Computed values

crystal; system; theory; remark; log10 k_−1 (k_−1 in s⁻¹, reverse step, ZPE-corrected) at 125 °C; log10 k_−1 (k_−1 in s⁻¹, reverse step, ZPE-corrected) at 400 °C
a Ge dangling bond (backed by two Si and one Ge) near the interface of SiO2 on relaxed Si0.5Ge0.5(001); 1.4 Å into the Si0.5Ge0.5 from interface 1, total charge +1, reaction: Ge-H + H on an anion → bare Ge + H2; HISS + transition-state theory with a kT/h prefactor; "one path at one site in one model; the same calculation in HSE06 missed its lab check"; 7.9; 10.2